r²SCAN+D3(BJ) predicts that BiNO2F6 (space group Cmmm) (at 1.5 GPa) (remark: without LO-TO splitting) has a highest Γ-point phonon frequency of 2454 1/cm.
r²SCAN gives the strontium magnesium silver silicide SrMgAg₂Si₂ (space group P-3m1) (remark: without LO-TO splitting) a highest Γ-point phonon frequency of 262 1/cm.
GGA-PBEsol gives Cu₂AlBSe₄ (space group I-4) (under uniaxial strain of -1.5% in the [001] direction) (remark: without LO-TO splitting) a highest Γ-point phonon frequency of 550 1/cm.
GGA-PBEsol gives Ga5Al2P3Sb4 (space group R3m) (-1.5% biaxial strain in the (0001) plane) (remark: without LO-TO splitting) a highest Γ-point phonon frequency of 436 1/cm.